Compound	Case	Method	Remark	Result
surface reaction RuO(ads) → Ru(ads) + O(ads) on Ru(10-15)	-	RPBE//rev-vdW-DF2	this method puts whole depositions too far uphill	energy of reaction with all species adsorbed separately -0.05 eV
reaction MoCp(CO)2* → Mo(CO)2* + (Cp)* on Mo(110)	-	RPBE//rev-vdW-DF2	this method puts whole depositions too far uphill	energy of reaction with all species adsorbed separately 0.88 eV
non-crystalline SiO2 with 4.1 surface OH groups per square nanometer	reaction C2H5O* + H2O → EtOH + OH* at a full inhibitor layer of ethanol (bound by EtOH + OH* → C2H5O* + H2O; 3.4 per nm²), in-plane cell area 1.45 nm²	ωB97M-V//r2SCAN+rVV10	r2SCAN+rVV10 missed its lab check on layers' densities and losses; one patch of a glass that a learned potential made; the slab has a lower form	reaction energy with the products still adsorbed, referenced to the separated reactants -0.43 eV; reaction energy from the separated reactants to the separated products 0.18 eV; energy of desorption of the volatile product 0.61 eV